Calculated properties

the gas-phase dissociative electron attachment e⁻ + CF3CH2OH → CF3CH2⁻ + OH, parent molecule: 2,2,2-trifluoroethanol
functional: PBE0-D3(BJ)//ωB97X-D3(BJ)
remark: not checked against measurements
thermodynamic threshold (T = 0 K): 2.60 eV

reaction Ti(cyclo[CCHCHCHCH])(N(CH3)2)3* → Ti(N(CH3)2)3* + cyclo[CCHCHCHCH]* on Al-terminated Al3Ti(110)
functional: harmonic transition-state theory on rev-vdW-DF2
remark: this method missed its lab check on barriers; the barrier may be too low, as DFT didn't follow the whole path
log₁₀ of the forward rate constant k$_{f}$ (s⁻¹) at 200 °C: 6.4
log₁₀ of the forward rate constant k$_{f}$ (s⁻¹) at 300 °C: 7.4
log₁₀ of the forward rate constant k$_{f}$ (s⁻¹) at 400 °C: 8.1
log10(k$_{rev}$/s⁻¹) at 300 °C, per site at unit coverages: 3.2

Ti(NH)Br* fragmentation step giving TiBr* + NH* on a TiN(100) slab with an N/Ti mixed termination
functional: RPBE//rev-vdW-DF2
remark: the saddle has no imaginary mode on a rigid slab
forward activation barrier from the adsorbed reactant: 2.46 eV

a-Al$_{2}$O$_{3}$ (7.2 OH/nm²), C atom (in a molecule with no bond to the surface; bonded to H and 2 C; one of 5 alike) of intact adsorbed PhSH, adsorbed at a surface density of 0.90 × 10¹⁴ per cm²
functional: r2SCAN ΔSCF on r2SCAN+rVV10 geometries
remark: not checked against measurements; one small patch, and a learned potential made the glass; the surface is metastable, as it has a lower form
core-level C 1s binding-energy shift (relative to C bonded to H and 2 C in gaseous PhSH, 1.39 and 1.40 Å from its heavy neighbours): -0.17 eV
initial-state part of the C 1s shift (relative to C bonded to H and 2 C in gaseous PhSH, 1.39 and 1.40 Å from its heavy neighbours): 0.65 eV
final-state (screening) part of the C 1s shift (relative to C bonded to H and 2 C in gaseous PhSH, 1.39 and 1.40 Å from its heavy neighbours): -0.82 eV

CoSi2 (space group Fm-3m), (100) surface, outer planes as cut: Co/Si2/Co/Si2 at depths of 0.0/1.3/2.7/4.0 Å
functional: rev-vdW-DF2
remark: not checked against measurements
surface energy (at mid-range chemical potentials): 2.99 J/m^2
surface energy (Si-poor limit): 2.90 J/m^2
surface energy (Si-rich limit): 3.08 J/m^2

clean W(110) surface, reaction MoOCl4 → MoOCl3* + Cl* at a full inhibitor layer of butylphosphonic acid (bound by BuPO3H2 → PC4H10O3* + ½ H2; 5.4 per nm²), less one molecule per cell,, surface cell area 1.48 nm², p = 10 Pa
functional: transition-state theory on optB88-vdW//r2SCAN+rVV10
remark: not checked against measurements; a product has no bond to the surface, and might desorb; each molecule is taken to wait as the bound ion; the adsorbed precursor is ionized, so this holds only at about one per cell; the inhibitors move aside, over an unknown barrier; the product can fall back, so it assumes a further step that takes 1 s; the reference layer relaxed to a lower form; with estimated vibrations
log10 of the net turnover frequency in s⁻¹ at 250 °C, neglecting competing reactions: -2.6
log10 of the net turnover frequency in s⁻¹ at 400 °C, neglecting competing reactions: -2.3
log10 of the net turnover frequency in s⁻¹ at 550 °C, neglecting competing reactions: -2.1

a shorted capacitor of wurtzite AlN (0001) between Al-ended NiAl(001) electrodes, 8 cation planes thick, CsCl-type NiAl strained to fit the film, abrupt single-domain model
functional: r2SCAN+rVV10
remark: not checked against measurements
lowest eigenvalue of the in-plane strain tensor of the electrode matched to the film (tension positive): -6.0 %
higher principal misfit strain in the electrode fitted to the film (+ tensile, − compressive): -5.0 %

an isolated pair of neutral Na and Sc atoms, lowest electronic state found, spin-unrestricted
functional: scalar-relativistic PBE0
remark: unlike r2SCAN's
net number of unpaired spins at a separation of 0.125 Å: 0.00
net number of unpaired spins at a separation of 0.2 Å: 2
net number of unpaired spins at a separation of 1 Å: 2
net number of unpaired spins at a separation of 1.1 Å: 2
net number of unpaired spins at a separation of 1.2 Å: 2

amorphous InGaZnO4, O atom (neighbours Zn at 1.89 Å (which has 5 O), Zn at 1.95 Å (3 O), In at 2.05 Å (6 O); 2.84 Å from the defect) at an O vacancy holding two H (charge 0; as two H on metals; the missing O was bonded to 3 In and 1 Zn; nearest metals In at 2.1 Å, In at 2.3 Å, Zn at 2.3 Å, In at 2.4 Å and Zn at 2.9 Å)
functional: LAK ΔSCF on r2SCAN geometries
remark: not checked against measurements; a learned potential made the glass; includes a lasting rearrangement of the glass
oxygen 1s core-level binding energy minus its mean value in the film without defects: -0.58 eV

*CHC → *CH + *C on RhSi(011) (MnP type, Si-terminated, cell axes b < a < c)
functional: harmonic transition-state theory on r2SCAN+rVV10//rev-vdW-DF2
remark: the same calculation in rev-vdW-DF2 missed its lab check on barriers
log₁₀ of the forward rate constant k$_{f}$ (s⁻¹) at 200 °C: -17.6
log₁₀ of the forward rate constant k$_{f}$ (s⁻¹) at 300 °C: -12.2
log₁₀ of the forward rate constant k$_{f}$ (s⁻¹) at 400 °C: -8.4
log10(k$_{rev}$/s⁻¹) at 300 °C, per site at unit coverages: 1.0

CHF$_{3}$/(2×2)-O/Ru(0001) with a quarter monolayer of hcp-site O, non-dissociative adsorption, θ = 0.99 nm⁻²
functional: r2SCAN+rVV10
remark: not checked against measurements
E$_{ads}$ (negative for stable adsorption): -0.43 eV

amorphous HfO2 between Pt(111) electrodes, O atom (bonded to 3 Hf at 2.08 to 2.53 Å and 1 Pt at 2.12 Å; 2.2 Å into the amorphous HfO2 from the electrode's outer plane) in a stack
functional: LAK ΔSCF on r2SCAN geometries
remark: atoms' shifts narrowly missed their lab check; one small model of the interface; the stack has a lower, rebuilt form; the oxide's binding energies are probably too high
O 1s binding energy relative to the Fermi level, calibrated to one measured line: 529.31 eV